Calculated properties

compound  space group  theory  calculated Eg [eV]
Ga2B4N5As  P3m1, #156  HISS  0.00